Computed values

compound & symmetry & theory & total magnetic moment per atom [μB per atom] \\
\hline
La4AuTe3 & No. 65 & r2SCAN+rVV10 & 0.08 \\
Mn2NbSe6 & No. 12 & r2SCAN+rVV10 & 0.76 \\
C12H17MnN3 & No. 2 & r2SCAN+rVV10 & 0.00 \\
Hf5VRh4 & No. 123 & DFT (r2SCAN) & 0.00 \\